r2SCAN+rVV10 on rescaled rev-vdW-DF2 geometries run on O penetration into stepped Ru(10-15), θ_O = 14.8 nm⁻² (15 atoms/cell), least-bound adatom, IS: lowest on-surface minimum, FS: lowest subsurface minimum at depth ≤ 2.15 Å, rest of the adlayer still adsorbed (remark: not checked against measurements; the highest saddle may be that of a move along the surface) finished: overall activation barrier E_a (not ZPE-corrected) = 2.39 eV
BEEF-vdW on rescaled rev-vdW-DF2 geometries run on inward migration of atomic sulfur at the (110) surface of niobium, from the most stable adsorbed state of S to its most stable absorbed state at depth ≤ 2.15 Å, at 1.6 atoms/nm² (remark: not checked against measurements) finished: overall activation barrier E_a (not ZPE-corrected) = 2.86 eV
ωB97M-V//r2SCAN+rVV10 run on ZrF4(100) in the β phase, ligand transfer F* + SiHCl(CH3)2 → Cl* + SiHF(CH3)2, which hands Cl to a top Zr atom (originally bonded to 6 F), 1.54 nm^2 surface supercell (remark: r2SCAN+rVV10 missed its lab check on barriers; a more strongly bound state lies off this path) finished: overall activation barrier including product desorption (maximum energy increase from any state to a subsequent one) = 0.90 eV
ωB97M-V//r2SCAN+rVV10 run on CaF2(111), ligand transfer F* + HCl → Cl* + HF, which hands Cl to a top Ca atom (originally bonded to 7 F), 1.52 nm² cell (remark: r2SCAN+rVV10 missed its lab check on barriers; a higher saddle may lie on the way; a more strongly bound state lies off this path) finished: overall activation barrier including product desorption (maximum energy increase from any state to a subsequent one) = 0.36 eV
HSE06-D3(BJ)//r2SCAN+rVV10 run on α-Al2O3(0001) hydroxylated to 15.3 bridging OH/nm², reaction O-H* + WCl6 → O-WCl5* + HCl (first ligand exchange), slab area 1.37 nm² per cell (remark: r2SCAN+rVV10 missed its lab check on barriers; a higher saddle may lie on the way; other bonds change too; the saddle covers only a later part of the step) finished: overall E_a (max. rise from any state to a later state, incl. desorption) = 0.47 eV
r2SCAN+rVV10 on rescaled rev-vdW-DF2 geometries run on inward diffusion of H at the Mo/Si-terminated tetragonal MoSi2(110) surface, 1.9 H atoms/nm², from its most stable site on the surface to that up to 2.15 Å deep (remark: not checked against measurements) finished: overall activation barrier E_a (not ZPE-corrected) = 1.39 eV
r2SCAN+rVV10 on rescaled rev-vdW-DF2 geometries run on inward migration of atomic hydrogen at the (111) surface of palladium, θ_H = 10.1 nm⁻² (6 atoms/cell), least-bound adatom, IS: lowest on-surface minimum, FS: lowest subsurface minimum at depth ≤ 2.15 Å, rest of the adlayer still adsorbed (remark: not checked against measurements) finished: overall activation barrier E_a (not ZPE-corrected) = 0.45 eV
rev-vdW-DF2 run on inward diffusion of P at the Si-terminated PtSi(011) surface, axes b < a < c, 1.3 P atoms/nm², from its most stable site on the surface to that up to 2.37 Å deep (remark: not checked against measurements; the saddle leads to a state with a displaced host atom) finished: overall activation barrier E_a (not ZPE-corrected) = 2.72 eV, ΔE_ZPE (transition state minus initial state) = 0 eV, ν_0(300 °C) = 2.5e+12 s⁻¹
BEEF-vdW on rescaled rev-vdW-DF2 geometries run on inward migration of atomic nitrogen at the (110) surface of tungsten, most weakly bound atom of a 10.5 atoms/nm² N adlayer (6 per cell), the rest remaining adsorbed, from its most stable subsurface site within 2.15 Å of the surface to its most stable site at a depth of 2.15–4.3 Å (remark: not checked against measurements) finished: overall activation barrier E_a (not ZPE-corrected) = 2.06 eV
r2SCAN+rVV10 on rescaled rev-vdW-DF2 geometries run on inward diffusion of N at the Al/Ru-terminated RuAl(110) surface, 1.3 N atoms/nm², from its most stable site on the surface to that up to 2.15 Å deep (remark: not checked against measurements; the slab may have a lower magnetic state) finished: overall activation barrier E_a (not ZPE-corrected) = 1.67 eV
r2SCAN+rVV10 run on AlF3/α-AlF3(01-12) with one AlF3 unit added, ligand transfer F* + GeCl4 → Cl* + GeFCl3, which hands Cl to the added Al atom (originally bonded to 5 F), 1.92 nm^2 surface supercell (remark: this method missed its lab check on barriers; a higher saddle may lie on the way; a lower path may exist; the barrier may be largely the molecule's release from another site; the product has a lower form) finished: overall activation barrier including product desorption (maximum energy increase from any state to a subsequent one) = 1.53 eV
r2SCAN+rVV10 run on trimethylsilylated α-cristobalite SiO2(101), with 2.4 OSiMe3 and 2.4 OH per nm², reaction O-H* + AlMe3 → O-AlMe2* + CH4 (first ligand exchange), slab area 1.63 nm² per cell (remark: this method missed its lab check on barriers; includes a rearrangement after desorption) finished: overall E_a (max. rise from any state to a later state, incl. desorption) = 0.49 eV
HSE06-D3(BJ)//r2SCAN+rVV10 run on fluorinated (-111) surface of monoclinic HfO2 with 18.3 F atoms per nm², ligand transfer F* + Al(CH3)3 → CH3* + AlF(CH3)2, which hands CH3 to a top Hf atom (originally bonded to 5 F and 3 O; already with 1 CH3 in place of as many F), 1.31 nm^2 surface supercell (remark: r2SCAN+rVV10 missed its lab check on barriers; a higher saddle may lie on the way; a surface atom is also pulled from its site; the product has a lower form; the starting surface has a lower form; the surface is metastable, as it has a lower form) finished: overall activation barrier including product desorption (maximum energy increase from any state to a subsequent one) = 2.47 eV
RPBE on rescaled rev-vdW-DF2 geometries run on outward B diffusion at Mo(111), 1.9 × 10¹⁴ B atoms/cm², migration from the most favorable site 2.15–4.3 Å deep to the most favorable one no deeper than 2.15 Å (remark: not checked against measurements) finished: overall activation barrier E_a (not ZPE-corrected) = 1.50 eV
rev-vdW-DF2 run on inward migration of F at the NiAl(100) surface with Al termination, most weakly bound atom of a 4.5 atoms/nm² F adlayer (3 per cell), the rest remaining adsorbed, from its most stable subsurface site within 2.15 Å of the surface to its most stable site at a depth of 2.15–4.3 Å (remark: not checked against measurements; metastable, as a structure with another adatom moved lies lower) finished: overall activation barrier E_a (not ZPE-corrected) = 1.08 eV, ΔE_ZPE (transition state minus initial state) = -0.01 eV, ν_0(300 °C) = 3.6e+12 s⁻¹
r2SCAN+rVV10 on rescaled rev-vdW-DF2 geometries run on outward migration of N at the C54-phase TiSi2(131) surface with mixed Si/Ti termination, axes a < b < c, the most weakly bound atom of an adsorbed layer of 5.4 N atoms/nm² (4 per cell), with the others left on the surface, from its most stable site 2.15 to 4.3 Å deep to that up to 2.15 Å deep (remark: not checked against measurements) finished: overall activation barrier E_a (not ZPE-corrected) = 1.39 eV
ωB97M-V//r2SCAN+rVV10 run on AlOF (amorphous), ligand transfer F* + HCOOH → HCOO* + HF, which hands HCOO to a top Al atom (originally bonded to 4 F and 2 O), 1.39 nm^2 surface supercell (remark: r2SCAN+rVV10 missed its lab check on barriers; a higher saddle may lie on the way; one site of one small amorphous model; other bonds change too; the barrier may be largely the molecule's release from another site; the product has a lower form; the starting site has a lower form) finished: overall activation barrier including product desorption (maximum energy increase from any state to a subsequent one) = 3.27 eV
RPBE//r2SCAN+rVV10 run on hydroxylated monoclinic ZrO2(-111), with 2.3 terminal OH, 2.3 bridging OH and 2.3 H2O per nm², reaction O-H* + Sn(NMe2)4 → O-Sn(NMe2)3* + HNMe2 (first ligand exchange), 1.33 nm² cell (remark: r2SCAN+rVV10 missed its lab check on barriers; a barrierless path may exist; a lower path may exist; the path ends above the lowest product, and the step's own rise may be far lower) finished: effective energy barrier including the desorption step (largest climb from any state to any later state) = 0.98 eV
r2SCAN+rVV10 on rescaled rev-vdW-DF2 geometries run on inward migration of O at the ZrSi2(021) surface with Si termination, axes c < a < b, the most weakly bound atom of an adsorbed layer of 4.9 O atoms/nm² (3 per cell), with the others left on the surface, from its most stable site up to 2.58 Å deep to that 2.58 to 5.16 Å deep (remark: not checked against measurements) finished: overall activation barrier E_a (not ZPE-corrected) = 1.34 eV
RPBE on rescaled rev-vdW-DF2 geometries run on outward diffusion of hydrogen at the ferromagnetic Co(0001) surface, H overlayer of areal density 10.5 nm⁻² (5 atoms per cell), most weakly held atom rising from its optimal site 2.15 to 4.3 Å beneath the surface to its optimal site no more than 2.15 Å beneath it, remainder left adsorbed (remark: not checked against measurements) finished: overall activation barrier E_a (not ZPE-corrected) = 0.60 eV
HSE06-D3(BJ)//r2SCAN+rVV10 run on zinc-blende ZnS (110) carrying a H2S per top Zn, a third of them as dissociated SH and H, etch step *Zn + *SH + HF(g) + HF(g) → *Zn-F + HF(g) + H2S(g) (HF turning SH into H2S, with a second HF as the proton's relay), 1.22 nm^2 surface supercell (remark: not checked against measurements; a better way to the gas may need less; a lower path may exist; other bonds change too; the products lie above the transition state; the reference surface relaxed to a lower form; the saddle covers only part of the step) finished: overall activation barrier including product desorption (maximum energy increase from any state to a subsequent one) = 2.12 eV
RPBE//r2SCAN+rVV10 run on fluorinated wurtzite ZnO(10-10), with 11.9 F per nm², ligand transfer F* + Al(CH3)3 → CH3* + AlF(CH3)2, which hands CH3 to a top Zn atom (originally bonded to 4 F and 1 O), 1.34 nm² cell (remark: r2SCAN+rVV10 missed its lab check on barriers; a higher saddle may lie on the way; a lower path may exist; a more strongly bound state lies off this path; the saddle may be that of another motion; the surface is metastable, as it has a lower form) finished: overall activation barrier including product desorption (maximum energy increase from any state to a subsequent one) = 0.37 eV
rev-vdW-DF2 run on outdiffusion of atomic oxygen at the aluminum/rhodium-terminated RhAl(110) surface, 1.3 × 10¹⁴ O atoms/cm², migration from the most favorable site 2.15–4.3 Å deep to the most favorable one no deeper than 2.15 Å (remark: not checked against measurements) finished: overall activation barrier E_a (not ZPE-corrected) = 0.27 eV, ΔE_ZPE (transition state minus initial state) = -0.03 eV, ν_0(300 °C) = 1e+13 s⁻¹
rev-vdW-DF2//r2SCAN+rVV10 run on Ta(110) with 0.8 Br per nm² on its terrace, etch step *Ta + *Br → TaBr(g) (the Ta is an adatom, and takes Br from the terrace), 1.23 nm² cell (remark: not checked against measurements; a higher saddle may lie on the way; its electronic state is in doubt; the open-shell product is less sure) finished: overall activation barrier including product desorption (maximum energy increase from any state to a subsequent one) = 7.21 eV
r2SCAN+rVV10 on rescaled rev-vdW-DF2 geometries run on inward migration of atomic silicon at the (111) surface of platinum, from the most stable adsorbed state of Si to its most stable absorbed state at depth ≤ 2.15 Å, at 2.1 atoms/nm² (remark: not checked against measurements; a lower route may have been missed; the saddle leads to a state with a displaced host atom) finished: overall activation barrier E_a (not ZPE-corrected) = 0.79 eV
RPBE//r2SCAN+rVV10 run on YF3 surface with (010) orientation, ligand transfer F* + HCl → Cl* + HF, which hands Cl to a top Y atom (originally bonded to 8 F), 1.66 nm^2 surface supercell (remark: r2SCAN+rVV10 missed its lab check on barriers; a lower path may exist; a more strongly bound state lies off this path) finished: overall activation barrier including product desorption (maximum energy increase from any state to a subsequent one) = 0.56 eV
BEEF-vdW on rescaled rev-vdW-DF2 geometries run on inward diffusion of H at the Si-terminated (011) facet of MnP-type RhSi, b < a < c setting, least strongly bound atom of a 10.1 nm⁻² H adlayer (8/cell), the rest staying adsorbed, lowest-energy site ≤ 2.15 Å deep → lowest-energy site 2.15–4.3 Å deep (remark: not checked against measurements) finished: overall activation barrier E_a (not ZPE-corrected) = 0.52 eV
r2SCAN+rVV10 on rescaled rev-vdW-DF2 geometries run on inward diffusion of H at the Si/Ti-terminated TiSi(210) surface, axes b < c < a, 1.0 H atoms/nm², from its most stable site on the surface to that up to 2.15 Å deep (remark: not checked against measurements) finished: overall activation barrier E_a (not ZPE-corrected) = 0.54 eV
ωB97M-V//r2SCAN+rVV10 run on ZnF2(110) with one added ZnF2 unit, ligand transfer F* + AlCl(CH3)2 → CH3* + AlFCl(CH3), which hands CH3 to the added Zn atom (originally bonded to 5 F), 1.65 nm² cell (remark: r2SCAN+rVV10 missed its lab check on barriers; a higher saddle may lie on the way; a more strongly bound state lies off this path; a surface atom is also pulled from its site) finished: overall activation barrier including product desorption (maximum energy increase from any state to a subsequent one) = 2.04 eV
rev-vdW-DF2 run on inward migration of F at the mixed Ru/Si-terminated (110) surface of CsCl-type RuSi, θ_F = 9.6 nm⁻² (7 atoms/cell), least-bound adatom, IS: lowest on-surface minimum, FS: lowest subsurface minimum at depth ≤ 2.15 Å, rest of the adlayer still adsorbed (remark: not checked against measurements; metastable, as a structure with another adatom moved lies lower; the saddle leads to a state with a displaced host atom) finished: overall activation barrier E_a (not ZPE-corrected) = 3.87 eV, ΔE_ZPE (transition state minus initial state) = -0.01 eV, ν_0(300 °C) = 3.7e+12 s⁻¹
rev-vdW-DF2 run on outdiffusion of atomic fluorine at the aluminum/iridium-terminated IrAl(110) surface, 3 F adatoms per cell (5.9 nm⁻²), the most weakly bound one resurfacing from its preferred site at most 2.15 Å deep to its preferred surface site while the rest remain adsorbed (remark: not checked against measurements; a whole plane shifted sideways, so it may depend on the slab's size; the saddle leads to a state with another adatom moved) finished: overall activation barrier E_a (not ZPE-corrected) = 0.05 eV, ΔE_ZPE (transition state minus initial state) = -0.02 eV, ν_0(300 °C) = 6.3e+12 s⁻¹